Computed values

At the rev-vdW-DF2//r²SCAN+rVV10 level, the etch step (*NH)2(*O)Si(OH) + HF(g) + H2O(g) → (*NH)2SiF(OH) + *OH + H2O(g) (HF breaking the Si-O back bond, with H2O as the proton's relay) on non-crystalline Si2N2O with functional groups at areal densities of 1.7 nm⁻² (NH2), 3.4 nm⁻² (OH) and 3.4 nm⁻² (NH) (Si site, starting coordination 2 O (1.62, 1.66 Å) + 2 N (1.70, 1.73 Å), rupture of the 1.66 Å bond, lateral cell area 1.18 nm²) (remark: not checked against measurements; its edge-sharing tetrahedra may be unusually reactive; one patch of a glass that a learned potential made; one site of one small amorphous model; the surface is metastable, as it has a lower form) shows an E_rxn (non-interacting products minus non-interacting reactants) of -0.76 eV, a reaction energy ΔEr (free reactants to adsorbed products, desorption excluded) of -1.32 eV and a desorption energy of the gas-phase product of 0.55 eV.
At the DD-r²SCAN level, a missing Ga atom next to substitutional Hf on the In site in monoclinic IGZO (P2/m, No. 10) (cation-ordered structure, In site coordinated by 6 O, average distance 2.19 Å, total magnetic moment 1 μB for q = -1 and 0 μB for q = -2) shows a (-/2-) CTL above the VBM of 2.10 eV and a (-/2-) CTL below the CBM of 1.98 eV.
According to PBEsol on r²SCAN geometries, Li diffusion by exchange with a vacancy in trigonal tantalum hemicarbide (P-3m1, No. 164) (substitutional on the Ta site, paired with a Ta vacancy, chemical potentials limited by the elemental phases or spontaneous vacancy formation, competing compounds neglected) (remark: the same calculation in r2SCAN missed its lab check; diffusion in real samples may be far faster) has an Ea for diffusion, equilibrium cv, Ta-rich of 8.27 eV and an Ea for diffusion, equilibrium cv, C-rich of 7.27 eV.
According to r²SCAN with half a core hole, an O atom (neighbours Zn at 1.94 Å (which has 4 O), Zn at 1.96 Å (4 O), In at 2.10 Å (5 O), Zn at 2.15 Å (4 O)) in amorphous In-Zn oxide (In:Zn = 1:3) (defect-free, quenched sample 6, 1 eV broadening, energy scale calibrated to ZnO's measured peak) (remark: such values missed their lab check; a learned potential made the glass) has an onset energy of the oxygen K-edge NEXAFS spectrum at the 0.25 Mb level of 531.65 eV, a centroid energy of the O K-edge absorption spectrum between 528 and 548 eV of 538.71 eV, an O K-edge XANES peak energy (peak 1 of 3) of 534.8 eV, an O K-edge photoabsorption peak location (no. 2 of 3) of 537.0 eV and an energy of the 3rd of 3 peaks in the O K-edge XAS spectrum of 542.2 eV.
According to dielectric-dependent range-separated hybrid r²SCAN, Co_Hf in free-standing monolayer 1T-HfSe2 has a maximum stable defect charge q_max of 0.00 e and a minimum stable charge state of -2 e.
At the PBEsol ΔSCF on r²SCAN+rVV10 geometries level, an O atom (in C5H7NiO2; bonded to C and Ni; one of 2 alike) of the adsorbed product of the step Si-H* + Ni(acac)2 → Si-Ni(acac)* + Hacac on dimerized Si(100) (2×1) with a monolayer of H, one on each dimer atom (adsorbed at a surface density of 0.85 × 10¹⁴ per cm²) (remark: not checked against measurements; the product may have lower forms) shows a core-level O 1s binding-energy shift (relative to O bonded to C and Ni in gaseous Ni(acac)2) of -1.34 eV.
According to r²SCAN+rVV10, ZrCl4/GaP(110), clean surface (adsorbed without dissociation, 0.80/nm²) has a shortest Zr-Ga bond length between adsorbate and surface of 3.15 Å, a shortest Zr-P bond length between adsorbate and surface of 2.90 Å, a shortest Cl-Ga bond length between adsorbate and surface of 2.42 Å and a maximum change in Zr–Cl bond length upon adsorption of 0.237 Å.
According to r²SCAN molecular dynamics, a knocked-on phosphorus atom in cubic indium phosphide (F-43m, No. 216) (E_recoil = 10.9 eV, single run, T = 0 K, N = 144 atoms, CN = 4 (In), PKA direction [0.75 0.4 1], 54° off the PKA→In bond vector, impact parameter b = 1.4 Å to P 3.9 Å ahead) (remark: may be off, as a trajectory didn't conserve energy well) has an excess potential energy over the defect-free crystal at t = 4.05 fs of 0.46 eV, an excess potential energy over the defect-free crystal at t = 5.44 fs of 0.77 eV, an excess potential energy over the defect-free crystal at t = 8.3 fs of 1.52 eV, an excess potential energy over the defect-free crystal at t = 11.28 fs of 2.29 eV, an excess potential energy over the defect-free crystal at t = 17.62 fs of 3.27 eV and an excess potential energy over the defect-free crystal at t = 26.07 fs of 4.05 eV.
At the HSE06 on r²SCAN geometries level, the 4H polytype of SiC (P6₃mc) with manganese substituted for 2.78% of its silicon atoms (1.3×10²¹ dopants per cm³) (neutral dopant in a periodic supercell, quasi-cubic site with 4 C neighbors, undoped r2SCAN lattice parameters, 3m site symmetry, without SOC) (remark: not checked against measurements; another form is close in energy, and other methods may prefer it) shows a computed mean energy of the minority-spin Mn d level in the gap (above the valence band edge) of 3.26 eV, a computed bottom of the minority-spin Mn d level in the gap (above the valence band edge) of 3.26 eV, a computed top of the minority-spin Mn d level in the gap (above the valence band edge) of 3.26 eV, a filling of the minority-spin Mn d level in the gap of 0.0 % and a share on Mn of the minority-spin Mn d level in the gap of 38 %.
According to r²SCAN, H interstitial in the interfacial region of amorphous SiO2 on the (010) surface of β-Ga2O3 (1.6 Å into the amorphous SiO2 from interface 2, bonded to 1 O at charge +1, bonded to 1 Ga at charge -1, Fermi level at the VBM of β-Ga2O3, against H2 molecules) (remark: one site in one model; includes a wider rearrangement of the stack; its depth differs with its charge; not checked against measurements) has a defect formation energy E_f for q = -1 of 1.92 eV.
According to HISS, a vacancy on the Ga site near the interface of SiO2 on both polar surfaces of GaN (d = 3.9 Å from interface 2 into GaN, (000-1) N-face of GaN abutting SiO2, NN: 4 N) (remark: one site in one model; a metastable level in HSE06; the defect moves or rebonds away from this site; not converged with the cell's size; an unsure charge correction; the same calculation in HSE06 missed its lab check) has an E(+3/+2) − EV, with EV of GaN of 1.46 eV.
At the GGA-PBEsol level, In diffusion along the coincidence interface of Rh(111) with O-terminated α-quartz SiO2(0001) (matched at 13:4 surface cells, rotated by 13.9°, SiO2 strained by -1.5% and -1.5%) (remark: the same calculation in r2SCAN missed its lab check; an idealized interface; metastable, as the host can rebuild around the defect; may depend on the cell's width) shows a migration energy of the In interstitial or interstitialcy along [-101] of 1.49 eV and a migration energy of the In interstitial or interstitialcy along [1-21] of 1.49 eV.